First-principles data

* bare TiN(100) substrate compared with an amorphous Si3N4 substrate exposing 4.3 NH2 and 4.3 NH sites per nm², initial uptake of (1-ethyl-1,4-cyclohexadiene)(ethylbenzene)ruthenium after the inhibitor acetylacetone (enol) (100 Pa; a layer with a one-molecule gap in each cell wherever it stays), P_prec = 10 Pa: transition-state theory on rev-vdW-DF2//r2SCAN+rVV10 (no better than guessing on published processes) (remark: this method missed its lab check on sticking probabilities; first steps on ideal surfaces, not a film's selectivity; one patch of a glass that a learned potential made; the limits are for a further step that takes 1 s or no time; the slab has a lower form; this approach missed its lab check on selectivity; uptake on Si3N4 is rough; uptake on TiN(100) is rough) lower limit of the base-10 logarithm of the rate of uptake on TiN(100) relative to that on Si3N4 at 150 °C -12.0, lower limit of the base-10 logarithm of the rate of uptake on TiN(100) relative to that on Si3N4 at 250 °C -9.5, lower limit of the base-10 logarithm of the rate of uptake on TiN(100) relative to that on Si3N4 at 350 °C -7.7, upper estimate of the log10 relative uptake rate, TiN (100) versus Si3N4, at 150 °C -5.9, upper estimate of the log10 relative uptake rate, TiN (100) versus Si3N4, at 250 °C -5.2, upper estimate of the log10 relative uptake rate, TiN (100) versus Si3N4, at 350 °C -4.7